Calculated properties

the second activated complex formed as HCl splits the tin–oxygen bond of Sn(OH)<sub>2</sub>F-OSn(OH)<sub>3</sub> (a cluster mimicking SnO<sub>2</sub>) in aqueous solution (3 further explicit waters, etchant at 1 mol/L, its parts already together, a path on which the metal first binds the new group; at this point: Sn-O breaks) was studied in B3LYP-D4/C-PCM, where its Sn-O distance (bond to the leaving group) equals 3.166 Å and its magnitude of the imaginary frequency equals 73 cm-1.
Within B3LYP-D4/C-PCM, the first transition state in the aqueous cleavage of the Sn-O bond of Sn(OH)3-OSn(OH)3 (a cluster model of SnO2) by HF2⁻ (6 further explicit waters, etchant at 1 mol/L, a path on which the metal first binds the new group; at this point: Sn-F forms and H transfer) is found to have a Sn-O distance (bond to the leaving group) of 2.140 Å, a magnitude of the imaginary frequency of 44 cm-1, a Sn-F distance (forming bond) of 3.236 Å and an angle between the forming bond and the bond to the leaving group of 87 degrees.